Calculated properties

Within r2SCAN+rVV10, monoclinic TaNbO2Br4I2 (Cm, monoclinic) (+1.6% uniaxial strain along [001]) is found to have a calculated band gap of 1.15 eV. Within DD-r2SCANH, tetragonal MgAg2GeS4 (P-42m, tetragonal) is found to have a calculated band gap of 1.84 eV.